1. one H₂O impurity, intact or dissociated to a hydroxyl pair, in a-Ga-Zn-O (Ga:Zn = 2:1): HSE06 hybrid DFT (remark: a learned potential made the glass; not checked against measurements, and a related check on crystals missed) standard deviation over sites beside voids of the energy as two hydroxyls less that as the whole molecule 0.37 eV